Simulation summary

We ran DD-PBE0 on HSE06 geometries on interstitial Mo in monoclinic HfO2 [P21/c] (charge +1, spin 1/2, about C1 symmetry, nucleus: Hf with 7 O at 2.04 to 2.26 Å, 4.93 Å from the atom with the most spin) (remark: hardly checked against measurements for such a metal; the isotropic part lacks core polarization) and found that its isotropic ¹⁷⁷Hf hyperfine coupling a is 14.7 MHz and its axial ¹⁷⁷Hf hyperfine coupling b (A∥ = a + 2b) is 0.91 MHz.
When the recoil ejection of Br from the surface of H-terminated Si(100)-(2×1) (initially one H per dimer atom) with 6.8 H atoms per nm² replaced by Br (outermost Br atom with 1 Br-Si bond to the surface, 4.862 eV recoil along the outward surface normal, 1.18 nm² cell, 0 K, single trajectory) is calculated with r2SCAN molecular dynamics, the kinetic energy of the Br along the normal (at 16.17 fs) is 3.98 eV, the kinetic energy of the Br along the normal (at 34.9 fs) is 2.75 eV, the kinetic energy of the Br along the normal (at 53.61 fs) is 1.83 eV, the kinetic energy of the Br along the normal (at 81.43 fs) is 0.97 eV and the kinetic energy of the Br along the normal (at 121.18 fs) is 0.59 eV.
We ran r2SCAN+rVV10//rev-vdW-DF2 on the reaction Ta(Cp)* → Ta(cyclo[CCHCHCHCH])* + H* on N-terminated ε-TaN(10-11) (remark: the same calculation in rev-vdW-DF2 missed its lab check) and found that its activation barrier from the adsorbed reactant is 0.66 eV.
When the formation of 2 OH* from H₂O* and O* on the Ru(0001) facet is calculated with optB88-vdW//rev-vdW-DF2 (remark: the same calculation in rev-vdW-DF2 missed its lab check), the activation barrier from the separately adsorbed reactants is 0.54 eV.
When LuAuIn [P6̄2m, #189] (at the r2SCAN equilibrium geometry) is calculated with HSE06 + Boltzmann transport with a constant mean free path (remark: not checked against measurements), the transverse orbital magnetoresistance Δρ/ρ (averaged over three axes, with field times mean free path at 100 T nm) is 1.5 %, the transverse orbital magnetoresistance Δρ/ρ (averaged over three axes, with field times mean free path at 1000 T nm) is 34 %, the longitudinal orbital magnetoresistance Δρ/ρ (averaged over three axes, with field times mean free path at 100 T nm) is 0.77 % and the longitudinal orbital magnetoresistance Δρ/ρ (averaged over three axes, with field times mean free path at 1000 T nm) is 13 %.
When an F atom (bonded to Al) of intact adsorbed AlF3 on bare (111)-oriented copper surface (coverage 1.14 × 10¹⁴ cm⁻²) is calculated with RPBE ΔSCF on r2SCAN+rVV10 geometries (remark: its lab check passed, but had no case like this), the core-level F 1s binding energy (from the Fermi level, calibrated to one measured line) is 684.22 eV.
We ran r2SCAN+rVV10 on rev-vdW-DF2 geometries on an ordered monolayer of the carboxylic acid C3H6O2 (R-COOH → RCOO* + H*, R = ethyl, H* on a surface anion) on anatase-type TiO₂ with a clean exposed (101) plane (Γ = 2.58 molecules nm⁻², 1/cell) (remark: this kind of calculation missed its lab check; such changes were mostly too negative) and found that its change in work function on coating (the step in the vacuum level, with no band bending) is -1.56 eV.
We ran r2SCAN+rVV10 on single Zr atom on freestanding monolayer h-BN with a divacancy (as adsorbed, periodic sheet model with 70 atoms) and found that its highest filled level relative to the vacuum (on the atom's side) is -3.48 eV and its lowest empty level relative to the vacuum (on the atom's side) is -2.54 eV.
When the complex formed by As replacing Si and a H interstitial in α-quartz SiO₂ (charge 0, C1 symmetry, local vibrational mode: the highest of 4, mainly a stretch of O-H) is calculated with r2SCAN, the harmonic wavenumber is 3581 cm-1, the harmonic wavenumber (D in place of the defect's H) is 2610 cm-1 and the harmonic wavenumber (¹⁸O in place of ¹⁶O at an O 0.97 Å from the defect's H) is 3569 cm-1.
When *CH₂C(O)O → *CHC(O)O + *H over Ir(111) is calculated with harmonic transition-state theory on rev-vdW-DF2 (remark: this method missed its lab check on barriers), the log10 of the forward rate constant in s⁻¹ (200 °C) is 7.8, the log10 of the forward rate constant in s⁻¹ (300 °C) is 8.9, the log10 of the forward rate constant in s⁻¹ (400 °C) is 9.6 and the log10 of the backward rate constant in s⁻¹ (300 °C, per site at unit coverages) is 8.2.
When a single Ru atom on free-standing graphene with a V_C monovacancy, 6% biaxial tensile strain is calculated with rev-vdW-DF2 on r2SCAN+rVV10 geometries (remark: not checked against measurements; assumes that the spin changes freely; leaving the opening costs more), the barrier to pass through the sheet from where it lands is 1.64 eV.
When an O atom (neighbours Ga at 1.98 Å (which has 4 O), In at 2.12 Å (5 O), Zn at 2.15 Å (5 O), In at 2.19 Å (6 O); 3.67 Å from the defect) at interstitial H (charge -1; as H on metal; nearest metals Ga at 1.8 Å, In at 2.0 Å, Zn at 2.5 Å, In at 3.1 Å and Ga at 3.2 Å) in amorphous 2:1:1 indium-gallium-zinc oxide is calculated with HSE06 ΔSCF on r2SCAN geometries (remark: not checked against measurements; a learned potential made the glass; usually not the lowest form at this charge; without the cell's charged background, about 0.2 eV higher per unit of positive charge), the core-level O 1s binding-energy shift (relative to its element's mean in the defect-free film) is -0.01 eV.